Crystal & Symmetry & System & Method & Remark & max. atomic spin moment m_s [μ_B] \\
\hline
copper(II) tantalate(001) slab & P1̄ & 17.8 Å thick layer & HSE12s & not the ground state & 0.841 \\
VPt₃S₄Se₄ & Pm & sheet, 2L & r2SCAN+D3(BJ) & - & 1.267 \\
Ba2Ag2SeTeF2 & P4mm & neutral Ag-on-Se antisite, 32-atom cell & DFT-r2SCAN & - & 0.067 \\
LaNiO₆I & P312 & - & DFT-r2SCAN & - & 1.675 \\
inverse Heusler Fe₂CoGe(110) slab & - & 4.0 Å thick layer & DFT-r2SCAN & - & 3.016 \\
HNiOF & R3m & - & LDA+U & - & 1.730 \\
PbReF6 & R-3 & - & r2SCAN+rVV10 & - & 1.767 \\
rubidium silver chromium chloride (Rb₂AgCrCl₆) & Fm3̄m & neutral silver antisite on the chromium site (Ag(Cr)), supercell of 40 atoms & DFT-HSE06 & - & 2.900 \\
D019 Co₃Pt(0001) slab & P6₃/mmc & 6.1 Å thick layer & DFT-PBEsol & - & 1.881 \\
Cs₃SO₄F & P4̄3m & neutral hydrogen in an interstitial position (Hᵢ), supercell of 36 atoms & WC & doubtful: differences from other cells or methods may come from unequal k-meshes, smearings or other settings & 0.824 \\
intermetallic W₂IrRh & - & (110) film, around 8 angstroms thick, outermost rhodium swapped out for cobalt & DFT-PBEsol & doubtful & 0.450 \\
intermetallic TiV₄Pt₅(110) slab & P4/mmm & 5.7 Å thick layer & DFT-r2SCAN & - & 2.304 \\
SrCrF6 & R-3m & (11-20) surface, 7.1 Å film & DFT-HSE06 & - & 1.956 \\
yttrium vanadium oxide (Y₃VO₆) & R3̄ & - & r2SCAN+D3(BJ)-ATM & - & 1.681 \\
BaMnP₂S₈ & P3̄ & - & SOGGA & - & 2.793 \\
francium rubidium manganese fluoride (FrRbMnF₆) & F4̄3m & (110) facet, 6.3 Å thick layer & DFT-PBEsol & - & 2.479 \\